Ca2MnBr6 (calcium manganese bromide) (P-31m) by r2SCAN → largest local magnetic moment (spin contribution) 4.623 μ_B
Na2CaSnBr6 (sodium calcium tin bromide) (R3), Hg substitutional on Na (site 2 of 2), 1-in-6 replacement by revTPSS → net magnetic moment of the simulation cell (spin only) 1 μ_B, largest local magnetic moment (spin contribution) 0.396 μ_B
DyNiIn2 (Cmcm) by PBEsol → a 4.286 Å, lattice parameter b 10.20 Å, lattice constant c 7.414 Å, ρ 9.235 g/cm^3, average nearest-neighbor distance ⟨dNN⟩ 2.706 Å, separation of the closest pair of atoms 2.644 Å
CrGe2F6 (P-1), neutral F vacancy (site 2 of 3), 36-atom cell by rVV10 → net magnetic moment of the simulation cell (spin only) 15 μ_B, largest local magnetic moment (spin contribution) 3.249 μ_B
HfPd2Te6 (P-3m1), Mo substituting for Pd, 1 in 8 by HSE06+D3(BJ) → DOS within ~0.4 eV of EF 0.332 states/eV per atom
MgZn6O7 (R3m), neutral O vacancy (site 5 of 7), 42-atom cell, from the pure elements by BLYP (remark: doubtful: it includes the strain energy of another functional's geometry) → energy of formation 3.35 eV
ordered K0.5Na0.5H (P4/mmm) by LDA → volume per atom 17.1 Å³ per atom
ordered La7In0.5Al0.5 (P4/mmm), neutral native In interstitial, relative to the pure elements, supercell of 32 atoms by BEEF-vdW (remark: doubtful: it includes the strain energy of another functional's geometry) → energy of formation 0.58 eV